Simulation summary

Crystal & Symmetry & Case & Theory & Remark & Result \\
\hline
monoclinic Nb$_6$C$_5$ & - & - & SevenNet-l3i5 (machine-learned potential) & - & bulk modulus K 233 GPa \\
HP1-SiS$_2$ & P2$_1$/c & -2.4% uniaxial strain parallel to [001] & BEEF-vdW & - & electron effective mass m* 0.91 m₀ \\
Y$_2$Co$_3$NiSi$_4$ (yttrium cobalt nickel silicide) & C222 & - & PET-OMat-S (machine-learned potential) & - & Hill-averaged shear modulus G$_H$ 82.86 GPa; Young's modulus (Voigt–Reuss–Hill average) 207.6 GPa; ν (Hill average) 0.253; longitudinal sound velocity v$_l$ (polycrystalline) 6.501 km/s; transverse sound velocity v$_t$ of the polycrystalline aggregate 3.739 km/s; elastic Debye temperature θ$_D$ 504.3 K \\
intermetallic PdAuIn$_2$ & P$\bar{3}$m1 & - & HSE06 & - & mean density of states in a window of roughly ±0.2 eV centred on E$_F$ 0.345 states/eV per atom; Fermi-surface average of v$_F$ 11.18 10⁵ m/s \\
MoTiSe$_3$Te & Cm & using the HfTiSe$_3$Te cell parameters & rev-vdW-DF2 & - & computed VBM–CBM gap 0.00 eV \\
C$_{18}$H$_{22}$Al$_2$O$_4$Se$_2$ & P$\bar{1}$ & at 4 GPa & DD-r2SCANH & - & computed VBM–CBM gap 5.82 eV \\
Zn$_2$SnGeP$_4$ & P1 & - & HSE06 & - & formation enthalpy -0.25 eV atom⁻¹ \\
Ge$_6$S$_2$SeTe$_3$ & C2/m & - & GW (G0W0 from HSE06) & - & computed smallest direct gap 0.302 eV \\
FeIn$_2$S$_4$ (iron indium sulfide) & I$\bar{4}$ & - & optB86b-vdW & doubtful: it includes the strain energy of another functional's geometry & formation enthalpy -0.54 eV atom⁻¹ \\
Cd4SnSiO8 & P3m1 & - & HSE06 & - & formation enthalpy -1.53 eV atom⁻¹ \\
intermetallic PuGa & I4/mmm & +2.25% uniaxial strain parallel to [110] & PBEsol & - & net magnetization 2.70 μB per atom \\
Ga6NP4As & P3m1 & at 2.5 GPa & optPBE-vdW & - & V/N 19.4 Å³/atom \\